First-principles data

Within phonons alone in r²SCAN, at 300 K, InY2H2 (I4/mmm, tetragonal) is found to have a mean free path of electrons at 300 K in r2SCAN of 9.5 nm.
Within phonons alone in r²SCAN, at 300 K, RhNiAs (P4/nmm, tetragonal) is found to have a mean free path of electrons at 300 K in r2SCAN of 22.9 nm.
AgPd3Sc (Cmmm, orthorhombic) was studied in phonons alone in r²SCAN, at 300 K, where its mean free path of electrons at 300 K in r2SCAN equals 29.3 nm.
ThSbSe (P4/nmm, tetragonal) was studied in phonons alone in r²SCAN, at 300 K, where its mean free path of electrons at 300 K in r2SCAN equals 8.7 nm.
Within phonons alone in r²SCAN, at 300 K, Sr2N (distrontium nitride) (P-3m1, trigonal) is found to have a mean free path of electrons at 300 K in r2SCAN of 49.7 nm.
Within phonons alone in r²SCAN, at 300 K, Al4Ni2LaSi (Immm, orthorhombic) is found to have a mean free path of electrons at 300 K in r2SCAN of 9.8 nm.
Li2PtP (R-3m) was studied in phonons alone in r²SCAN, at 300 K, where its mean free path of electrons at 300 K in r2SCAN equals 6.2 nm.
IrLi2Si3 (P6_3/mmc, hexagonal) was studied in phonons alone in r²SCAN, at 300 K, where its mean free path of electrons at 300 K in r2SCAN equals 5.9 nm.
PdLiH (P4/mmm, tetragonal) was studied in phonons alone in r²SCAN, at 300 K, where its mean free path of electrons at 300 K in r2SCAN equals 16.4 nm.
HfReBeB (Amm2) was studied in phonons alone in r²SCAN, at 300 K, where its mean free path of electrons at 300 K in r2SCAN equals 21.4 nm.
CuBaGe (P6_3/mmc, hexagonal) was studied in phonons alone in r²SCAN, at 300 K, where its mean free path of electrons at 300 K in r2SCAN equals 5.0 nm.
Within phonons alone in r²SCAN, at 300 K, YThB4C2 (Pmm2) is found to have a mean free path of electrons at 300 K in r2SCAN of 8.6 nm.
Within phonons alone in r²SCAN, at 300 K, ZnPd2Sr2 (Immm, orthorhombic) is found to have a mean free path of electrons at 300 K in r2SCAN of 12.3 nm.
RhNaH3 (Pm-3m, cubic) was studied in phonons alone in r²SCAN, at 300 K, where its mean free path of electrons at 300 K in r2SCAN equals 114.4 nm.
Within phonons alone in r²SCAN, at 300 K, Al7Li (P4/mmm, tetragonal) is found to have a mean free path of electrons at 300 K in r2SCAN of 17.2 nm.
Within phonons alone in r²SCAN, at 300 K, CdAu5 (P-62m, hexagonal) is found to have a mean free path of electrons at 300 K in r2SCAN of 18.1 nm.
ScVB4 (P6/mmm) was studied in phonons alone in r²SCAN, at 300 K, where its mean free path of electrons at 300 K in r2SCAN equals 18.2 nm.
Within phonons alone in r²SCAN, at 300 K, Co2KAs2 (I4/mmm, tetragonal) is found to have a mean free path of electrons at 300 K in r2SCAN of 10.8 nm.
PtPd2Lu (P4/mmm, tetragonal) was studied in phonons alone in r²SCAN, at 300 K, where its mean free path of electrons at 300 K in r2SCAN equals 17.3 nm.
Within phonons alone in r²SCAN, at 300 K, Ti2ZnB2 (Cmmm) is found to have a mean free path of electrons at 300 K in r2SCAN of 13.1 nm.
Within phonons alone in r²SCAN, at 300 K, GaMg2Li (Fm-3m, cubic) is found to have a mean free path of electrons at 300 K in r2SCAN of 10.8 nm.
Within phonons alone in r²SCAN, at 300 K, Ni2CaAs2 (I4/mmm, tetragonal) is found to have a mean free path of electrons at 300 K in r2SCAN of 5.3 nm.
Co2YSi2 (I4/mmm, tetragonal) was studied in phonons alone in r²SCAN, at 300 K, where its mean free path of electrons at 300 K in r2SCAN equals 13.1 nm.
Within phonons alone in r²SCAN, at 300 K, ThYSb2 (R-3m, rhombohedral) is found to have a mean free path of electrons at 300 K in r2SCAN of 9.9 nm.